DFT results

| Compound | Space group | Theory | Result |
|---|---|---|---|
| Ta2CSb2 | R-3m | r2SCAN+rVV10 | Ta 5d electron count per atom (filled states) 4.0; centre of gravity of the occupied Ta 5d states with respect to the Fermi energy -3.55 eV; C 2p electron count per atom (filled states) 3.3; centre of gravity of the occupied C 2p states with respect to the Fermi energy -5.23 eV; Sb 5s electron count per atom (filled states) 1.8; centre of gravity of the occupied Sb 5s states with respect to the Fermi energy -9.00 eV |
| Cu2AuAsSe4 | I-42m | r²SCAN | As NQCC (absolute value) 2.79 MHz; highest As NQR frequency 1.39 MHz; electric field gradient V_zz at Se 38.3 ×10²¹ V/m²; EFG asymmetry parameter η at the Se site 0.21 |
| Sc2MgZrN | P4/mmm | r²SCAN | ε′(633 nm) 2.1; imaginary dielectric function ε_2(633 nm) 15 |
| BaMg2Ag2In2 | R-3m | r²SCAN | electric field gradient V_zz at Ba -0.46 ×10²¹ V/m²; EFG asymmetry parameter η at the Ba site 0.00; Ba NQCC (absolute value) 2.62 MHz; highest Ba NQR frequency 1.31 MHz; electric field gradient V_zz at Mg 0.46 ×10²¹ V/m²; EFG asymmetry parameter η at the Mg site 0.00 |